Formula	Space group	Method	Result	measured
NaSb3O8	P-62m	r²SCAN	calculated density 6.40 g/cm³; formation energy with respect to competing phases 181 meV atom⁻¹; cohesive energy (E_coh) 4.04 eV per atom; DOS at EF 0.01 per eV per atom	-
iron sesquioxide (Fe2O3)	P-31c	r2SCAN+U	calculated density 5.21 g/cm³; formation energy with respect to competing phases 38 meV atom⁻¹	Fe2O3 (hematite, R-3c): density 5200 kg/m³ (293 K)
Cl6LiMoRb2	P-6m2	r²SCAN	calculated density 3.06 g/cm³; formation energy with respect to competing phases 22 meV atom⁻¹; cohesive energy (E_coh) 3.47 eV per atom	-
CaIrO6Pb2	P21/c	r²SCAN	calculated density 8.84 g/cm³; formation energy with respect to competing phases 34 meV atom⁻¹; cohesive energy (E_coh) 4.71 eV per atom; DOS at EF 0.04 per eV per atom	-
CuSiY	P-62m	PBE	calculated density 5.51 g/cm³; cohesive energy (E_coh) 4.71 eV per atom; DOS at EF 0.16 per eV per atom	-
AlNi6Ti	P4/mmm	r²SCAN	calculated density 7.94 g/cm³; formation energy with respect to competing phases 9 meV atom⁻¹; cohesive energy (E_coh) 4.97 eV per atom; DOS at EF 0.64 per eV per atom	-
Hg4MnSe5	R3m	r2SCAN+rVV10	calculated density 7.40 g/cm³; formation energy with respect to competing phases 32 meV atom⁻¹; cohesive energy (E_coh) 2.35 eV per atom; DOS at EF 0.01 per eV per atom	-
Na4SnO4	P-1	PBE	calculated density 3.30 g/cm³; formation energy with respect to competing phases 23 meV atom⁻¹; cohesive energy (E_coh) 3.74 eV per atom	-
Ge5IrLi10O18	P1	r²SCAN	calculated density 4.94 g/cm³; formation energy with respect to competing phases 41 meV atom⁻¹; cohesive energy (E_coh) 4.67 eV per atom	-
Mg2NdSi2	P4/mmm	PBE	calculated density 3.92 g/cm³; formation energy with respect to competing phases -10 meV atom⁻¹; DOS at EF 0.30 per eV per atom	-
AsCuLiNi	P4/nmm	PBE	calculated density 6.81 g/cm³; formation energy with respect to competing phases 145 meV atom⁻¹; cohesive energy (E_coh) 3.47 eV per atom; DOS at EF 0.40 per eV per atom	-
F6Pb2Sn	Cmcm	PBE	calculated density 6.32 g/cm³; cohesive energy (E_coh) 4.10 eV per atom	-
V3RuOs2Be2	C2	PBE	calculated density 10.91 g/cm³; formation energy with respect to competing phases 14 meV atom⁻¹; cohesive energy (E_coh) 6.19 eV per atom; DOS at EF 0.46 per eV per atom	-
Bi2Te2Se	P-3m1	r2SCAN+D4	calculated density 7.52 g/cm³; DOS at EF 0.033 per eV per atom	Bi2Te2Se (kawazulite, R-3m): density 7.5 g/cm³
Ba2F2Te	P4/mmm	r2SCAN+rVV10	calculated density 5.49 g/cm³; cohesive energy (E_coh) 5.10 eV per atom	-
CoI8LaSc4	P4/m	r2SCAN+U+rVV10	calculated density 4.66 g/cm³	-